When the gas-phase ligand exchange Ru(EtCp)(dmpd) + Al(CH3)3 → Ru(EtCp)(CH3) + Al(dmpd)(CH3)2 (dmpd: 2,4-dimethylpentadienyl) is calculated with PBE0-D3(BJ)//ωB97X-D3(BJ) (remark: not checked against measurements), the enthalpy change at 298 K from the separated reactants to the singlet activated complex of step 1 of 2 is 66.0 kJ/mol.

When the gas-phase ligand exchange Pt(CH3)3Cp + AlH3 → PtH(CH3)2Cp + AlH2(CH3) is calculated with r²SCAN-D4//ωB97X-D3(BJ) (remark: not checked against measurements), the enthalpy change at 298 K from the separated reactants to the singlet activated complex of step 1 of 2 is 21.4 kJ/mol.

When the gas-phase ligand exchange TiI4 + TiCl4 → TiClI3 + TiCl3I is calculated with ωB97M-V//ωB97X-D3(BJ) (remark: not checked against measurements), the enthalpy change at 298 K from the separated reactants to the singlet activated complex of step 2 of 2 is 15.9 kJ/mol.

We ran CCSD(T)//ωB97X-D3(BJ) on the gas-phase ligand exchange RuF5 + AlH3 → RuHF4 + AlH2F (remark: not checked against measurements; part of the path wasn't followed, so the barrier may be higher; its basis overbinds saddles with such heavy atoms, so the barrier is probably too low) and found that its transition-state enthalpy at 298 K (relative to the separated reactants, quartet path) is -35.5 kJ/mol.

When the gas-phase silylation Rh(C2H4)2Cp + SiH4 → Rh(C2H4)2(SiH3) + CpH is calculated with PW6B95-D3(BJ)//ωB97X-D3(BJ) (remark: not checked against measurements; a lower saddle may exist), the enthalpy change at 298 K from the separated reactants to the singlet activated complex of step 2 of 2 is 117.7 kJ/mol.

We ran ωB97M-V//ωB97X-D3(BJ) on the gas-phase reaction Ru(cyclo[CHCHCHCHN])(EtCp) + Si(NH2)4 → Ru(EtCp)(NH2) + Si(NH2)3(cyclo[NCHCHCHCH]) (second reactant: a molecular model of an amino group; surface modeled: silicon nitride) (remark: not checked against measurements) and found that its enthalpy change at 298 K from the separated reactants to the singlet activated complex of step 2 of 2 is 89.8 kJ/mol.

We ran CCSD(T)//ωB97X-D3(BJ) on the formation of Rh(SiH2Cl)Cl2(CO) from RhCl(CO) and SiH2Cl2 by gas-phase oxidative addition (remark: the same calculation in ωB97M-V missed its lab check on activation energies; a lower saddle may exist; its basis overbinds saddles with such heavy atoms, so the barrier is probably too low) and found that its enthalpy change at 298 K from the separated reactants to the singlet activated complex of step 2 of 2 is -81.3 kJ/mol.

We ran PW6B95-D3(BJ)//ωB97X-D3(BJ) on the formation of IrH2Cl3 from IrCl3 and H2 by gas-phase oxidative addition (remark: the same calculation in ωB97M-V missed its lab check on activation energies; a lower saddle may exist; strong spin-orbit coupling is left out) and found that its enthalpy change from the isolated reactants to the transition state of step 2 of 2 on the S = 1 surface at 298 K is -10.5 kJ/mol.

When the gas-phase silylation reaction NbF5 + Si2H6 → Nb(SiH3)F4 + SiH3F is calculated with r²SCAN-D4//ωB97X-D3(BJ) (remark: not checked against measurements; part of the path wasn't followed, so the barrier may be higher), the singlet TS enthalpy at 298 K with respect to the isolated reactants is 86.8 kJ/mol.

When the gas-phase addition of BCl3 to MoO2Cl2 to form MoO(BCl2O)Cl3 is calculated with PW6B95-D3(BJ)//ωB97X-D3(BJ) (remark: not checked against measurements; part of the path wasn't followed, so the barrier may be higher), the singlet TS enthalpy at 298 K with respect to the isolated reactants is -2.1 kJ/mol.

When the gas-phase ligand exchange Ir(acac)(CO)2 + SiH2Cl2 → IrCl(CO)2 + SiH2ClOC(CH3)(CHC(CH3)(O)) (acac: acetylacetonate) is calculated with PW6B95-D3(BJ)//ωB97X-D3(BJ) (remark: not checked against measurements), the enthalpy change at 298 K from the separated reactants to the singlet activated complex of step 2 of 2 is 82.9 kJ/mol.

We ran CCSD(T)//ωB97X-D3(BJ) on the gas-phase ligand exchange MoF6 + AlH3 → MoHF5 + AlH2F (remark: not checked against measurements; its basis overbinds saddles with such heavy atoms, so the barrier is probably too low) and found that its enthalpy change at 298 K from the separated reactants to the singlet activated complex of step 1 of 2 is -5.8 kJ/mol.

We ran ωB97M-V//ωB97X-D3(BJ) on the ligand-exchange reaction Ir(acac)(CO)2 + BCl3 → IrCl(CO)2 + BCl2OC(CH3)(CHC(CH3)(O)) in the gas phase (acac: acetylacetonate) (remark: not checked against measurements) and found that its enthalpy change at 298 K from the separated reactants to the singlet activated complex of step 2 of 2 is -21.7 kJ/mol.

When the gas-phase addition of HCHO to MoO2Cl2 to form Mo(HCOO)(OH)Cl2 is calculated with CCSD(T)//ωB97X-D3(BJ) (remark: not checked against measurements; its basis overbinds saddles with such heavy atoms, so the barrier is probably too low), the enthalpy change from the isolated reactants to the transition state of step 1 of 2 on the S = 1 surface at 298 K is 263.8 kJ/mol.

We ran ωB97M-V//ωB97X-D3(BJ) on the gas-phase addition of NH3 to MoO2I2 to form Mo(NH2O)(OH)I2 (remark: not checked against measurements; part of the path wasn't followed, so the barrier may be higher) and found that its enthalpy change from the isolated reactants to the transition state of step 2 of 2 on the S = 1 surface at 298 K is 263.6 kJ/mol.

When the Cu(acac)2 + AlH3 → CuH(acac) + AlH2(acac) ligand-transfer reaction in the gas phase (acac: acetylacetonate) is calculated with PBE0-D3(BJ)//ωB97X-D3(BJ) (remark: not checked against measurements; a far lower saddle may exist), the transition-state enthalpy at 298 K (relative to the separated reactants, doublet path, step 1 of 2) is -106.2 kJ/mol.

When the gas-phase ligand exchange Ir(acac)(cod) + AlH3 → IrH(cod) + AlH2(acac) (acac: acetylacetonate, cod: 1,5-cyclooctadiene) is calculated with ωB97M-V//ωB97X-D3(BJ) (remark: not checked against measurements), the enthalpy change at 298 K from the separated reactants to the singlet activated complex of step 2 of 2 is -172.0 kJ/mol.

We ran PBE0-D3(BJ)//ωB97X-D3(BJ) on the gas-phase silylation reaction Rh(CH2CHCH2)(CO)2 + Si2H6 → Rh(SiH3)(CO)2 + SiH3CH2CHCH2 (remark: not checked against measurements) and found that its enthalpy change at 298 K from the separated reactants to the singlet activated complex of step 1 of 2 is 24.6 kJ/mol.

When the gas-phase reaction SiCl(CH3)3 + Si(NH2)4 → Si(CH3)3(NHSi(NH2)3) + HCl (second reactant: a molecular model of an amino group; surface modeled: silicon nitride) is calculated with PW6B95-D3(BJ)//ωB97X-D3(BJ) (remark: not checked against measurements), the enthalpy change at 298 K from the separated reactants to the singlet activated complex of step 2 of 2 is 7.2 kJ/mol.

We ran CCSD(T)//ωB97X-D3(BJ) on the gas-phase reaction HfCl4 + SiH3OSiOSiH3 → Hf(SiCl(OSiH3)2)Cl3 (second reactant: a molecular model of a twofold Si, which is a silylene; surface modeled: silica) (remark: not checked against measurements; its basis overbinds saddles with such heavy atoms, so the barrier is probably too low) and found that its enthalpy change at 298 K from the separated reactants to the singlet activated complex of step 1 of 2 is -47.3 kJ/mol.

When the gas-phase ligand exchange Ru(EtCp)2 + AlH3 → RuH(EtCp) + AlH2(EtCp) is calculated with PBE0-D3(BJ)//ωB97X-D3(BJ) (remark: not checked against measurements), the enthalpy change at 298 K from the separated reactants to the singlet activated complex of step 1 of 2 is 54.4 kJ/mol.

When the gas-phase protolysis Ni(acac)2 + N2H4 → Ni(NH2NH)(acac) + Hacac (Hacac: acetylacetone (enol), acac: acetylacetonate) is calculated with r²SCAN-D4//ωB97X-D3(BJ) (ωB97X-V for some structures) (remark: the same calculation in ωB97M-V missed its lab check on activation energies; a ground state's spin is unsure; spin-contaminated), the enthalpy change at 298 K from the separated reactants to the singlet activated complex of step 2 of 2 is 9.2 kJ/mol.

When the gas-phase ligand-exchange reaction HfF4 + Al(C2H5)3 → Hf(C2H5)F3 + Al(C2H5)2F is calculated with PBE0-D3(BJ)//ωB97X-D3(BJ) (remark: not checked against measurements; one step's saddle wasn't found in DFT), the enthalpy change at 298 K from the separated reactants to the singlet activated complex of step 2 of 2 is -44.9 kJ/mol.

We ran PBE0-D3(BJ)//ωB97X-D3(BJ) on the gas-phase ligand exchange WH2Cp2 + AlH3 → WH3Cp + AlH2Cp (remark: not checked against measurements; strong spin-orbit coupling is left out) and found that its enthalpy change from the isolated reactants to the transition state of step 1 of 2 on the S = 1 surface at 298 K is 68.1 kJ/mol.

When the gas-phase ligand exchange Cu(iPr-amd) + SiH3N(CH3)2 → Cu(N(CH3)2) + SiH3N(C(CH3)(NCH(CH3)2))(CH(CH3)2) (iPr-amd: N,N'-diisopropylacetamidinate) is calculated with PW6B95-D3(BJ)//ωB97X-D3(BJ) (remark: not checked against measurements), the enthalpy change at 298 K from the separated reactants to the singlet activated complex of step 1 of 2 is -67.6 kJ/mol.

When the gas-phase ligand-exchange reaction IrF6 + Zn(C2H5)2 → Ir(C2H5)F5 + Zn(C2H5)F is calculated with r²SCAN-D4//ωB97X-D3(BJ) (remark: not checked against measurements; one step's saddle wasn't found in DFT; strong spin-orbit coupling is left out), the transition-state enthalpy at 298 K (relative to the separated reactants, quartet path, step 2 of 2) is -89.2 kJ/mol.

We ran PW6B95-D3(BJ)//ωB97X-D3(BJ) on the gas-phase reaction Al(CH3CH(CH3)O)(CH3)2 + HOSiH2OSiH2OH → Al(OSiH2OSiH2OH)(CH3CH(CH3)O)(CH3) + CH4 (path: direct proton transfer from the second OH; second reactant: a molecular model of a pair of neighbouring silanols; surface modeled: silica) (remark: not checked against measurements) and found that its enthalpy change at 298 K from the separated reactants to the singlet activated complex of step 2 of 2 is -156.7 kJ/mol.

We ran ωB97M-V//ωB97X-D3(BJ) on the gas-phase ligand-exchange reaction RhCl(CO)2 + BH3 → RhH(CO)2 + BH2Cl (remark: not checked against measurements) and found that its enthalpy change at 298 K from the separated reactants to the singlet activated complex of step 2 of 2 is -127.2 kJ/mol.

When the gas-phase ligand exchange Ni(CH2CHCH2)Cp + Al(CH3)3 → Ni(CH3)Cp + Al(CH2CHCH2)(CH3)2 is calculated with r²SCAN-D4//ωB97X-D3(BJ) (remark: not checked against measurements; spin-contaminated), the enthalpy change at 298 K from the separated reactants to the singlet activated complex of step 1 of 2 is 44.1 kJ/mol.

We ran PW6B95-D3(BJ)//ωB97X-D3(BJ) on the gas-phase abstraction MoO2I2 + H → MoO2I + HI (remark: the same calculation in ωB97M-V missed its lab check on activation energies; the saddle lies below the separated products; part of the path wasn't followed, so the barrier may be higher; a far lower saddle may exist) and found that its transition-state enthalpy at 298 K (relative to the separated reactants, doublet path) is -67.5 kJ/mol.

We ran r²SCAN-D4//ωB97X-D3(BJ) on the gas-phase ligand exchange Ru(C2H5)Cp(CO)2 + SiH3N(CH3)2 → Ru(N(CH3)2)Cp(CO)2 + SiH3CH2CH3 (remark: not checked against measurements; part of the path wasn't followed, so the barrier may be higher) and found that its singlet TS enthalpy at 298 K with respect to the isolated reactants is 227.1 kJ/mol.

We ran ωB97M-V//ωB97X-D3(BJ) on the gas-phase ligand exchange RuCl2(CO)3 + AlH3 → RuHCl(CO)3 + AlH2Cl (remark: not checked against measurements) and found that its enthalpy change at 298 K from the separated reactants to the singlet activated complex of step 2 of 2 is -245.1 kJ/mol.